Computed values

When Sr2FeMoO6 (space group C2/m) is calculated with r²SCAN+U, the Mo–O nearest-neighbor distance is 1.92 Å, the Fe–O nearest-neighbor distance is 2.01 Å and the Sr–O nearest-neighbor distance is 2.61 Å.
We ran r²SCAN+SOC on electrons in Ca3MgO4 (space group Cmmm, orthorhombic) and found that its peak thermoelectric power factor per relaxation time at 300 K for a thermopower magnitude of 100 μV/K or more is 6.7 ×10¹⁰ W/(m K² s) and its peak thermoelectric power factor per relaxation time at 600 K for a thermopower magnitude of 100 μV/K or more is 26 ×10¹⁰ W/(m K² s).